Simulation summary

| crystal | theory | remark | heat of reaction at 298 K (ΔH) [eV] |
|---|---|---|---|
| reaction NiCl₂(g) + 2/3 NH₃(g) → Ni(s) + 1/3 N₂(g) + 2 HCl(g) | ωB97M(2) with measured sublimation enthalpies | the same calculation in ωB97M-V missed its lab check | -0.70 |